Simulation summary

We ran DFT-r2SCAN on an In atom (bonded to 5 O at 2.09 to 2.22 Å) in amorphous In-Ga-Zn-O (In:Ga:Zn = 5:1:6) (defect-free, quenched sample 2) (remark: such values missed their lab check, which had only other elements; a learned potential made the glass; the sign means little, as η is near 1) and found that its C_Q(¹¹⁵In) is -147 MHz and its electric field gradient asymmetry parameter is 0.99.

When rutile TiO2 with 1 Zr for Ti in 8 formula units ((110) film at +2% biaxial strain, space group Cm) is calculated with r2SCAN+rVV10 (remark: not checked against measurements; for one orientation of the dopants; its symmetry isn't settled), the Zr-site ECoN is 6, the largest zirconium shift from the ideal position is 0.00 Å and the largest oxygen shift from the ideal position is 0.13 Å.